| Compound | System | Method | Remark | Result |
|---|---|---|---|---|
| gaseous Me2CO | name: acetone | ωB97X-D3(BJ) | - | shortest C–H bond 1.089 Å; longest C–H bond length 1.094 Å; r(C–C) 1.514 Å; R_C–O 1.208 Å |
| the gas-phase dissociation OsO2Cl → OsO2 + Cl | - | PBE0-D3(BJ)//ωB97X-D3(BJ) | not checked against measurements | energy required to break the bond at T = 0 K 4.13 eV |
| Si(100)-(2×1) with the dangling bond of every dimer atom saturated by one Cl | I atom (in H2ISi; bonded to Si) of reacted SiH2I2 (split into ClH2ISi (with Cl from the slab, with no bond to the surface) and I (on Si)), coverage = 0.85/nm2 | HSE06 ΔSCF on r2SCAN+rVV10 geometries | not checked against measurements; other products may be lower | ΔEB(I 3d5/2) relative to Si-bonded I in SiH₂I₂ gas -0.73 eV |
| hydrogenated amorphous silicon carbonitride (SiCN:H) with 39% H (modelled as Si36N22C28H54) | reaction Si-H + H2S → Si-SH + H2 of one molecule with one Si-H bond, at one 1.49 Å bond picked as typical, with the attacked Si bonded to H at 1.49, N at 1.73, N at 1.78 and C at 1.95 Å, and the leaving H to 1 Si | r2SCAN+rVV10 | this method missed its lab check on reaction energies; the glass is a bond-switching model | energy change on reaction (starting from the free gas and the empty glass, by-product lost to the gas phase, negative if energetically favoured) -0.08 eV |
| (3NH₂ + NH₃)/AlN(0001) with one adsorbate on each top-layer Al | surface N atom (bonded to H and Al, and to C of the adsorbate; accepting 2 H bonds from N, donating an H bond to N; level with the adsorbate-free surface's top heavy atom; one of 2 alike) beside reacted hexafluorobutadiene (split into C4HF5 (with H from the slab, on N) and F (with no bond to the surface)), coverage = 1.00/nm2 | r2SCAN+rVV10 | the slab has an unscreened polarization field; other products may be lower | interatomic distance between bonded N and H atoms 1.04 Å; interatomic distance between bonded N and Al atoms 1.86 Å; d(N–C_ads) 1.37 Å; smallest hydrogen–acceptor separation in hydrogen bonds donated to this atom by nitrogen 2.27 Å; H···A contact length of the donated hydrogen bond (A = N) 2.00 Å |
| ligand-transfer intermediate in the gas-phase reaction NbI₅ + BH₃ → NbHI₄ + BH₂I | singlet state, after bond formation but before bond cleavage | ωB97X-D3(BJ) | - | d(B–I) for the bond formed by the reaction 2.28 Å; bond order (Mayer) of the B–I bond formed on going from reactants to products 0.71 |
| free pair of neutral silicon and lutetium atoms | pair energy minus the sum of the isolated-atom energies, lowest state found | scalar-relativistic PBE0 | not checked against measurements | pair interaction energy at an interatomic distance of 2 Å -0.101 eV; pair interaction energy at an interatomic distance of 2.2 Å -1.687 eV |
| breakdown of Al(C₂H₅)₂F already adsorbed on Al/Ni-terminated NiAl(110) into Al(C₂H₅)F* and C₂H₅* | - | rev-vdW-DF2 | this method missed its lab check | forward barrier Ea,fwd, referenced to the adsorbed reactant 0.25 eV; Ea,app (from the gas-phase reactant) -1.23 eV |